Calculated properties

Formula	Symmetry	System	Method	Result
SrGa2As2	P21/c	-1% equibiaxial strain in (001)	HSE06@PBE	calculated E_gap 1.5 eV
ScSn2BiO6	Amm2	-	GGA-PBEsol	ΔE_f -1.7 eV per atom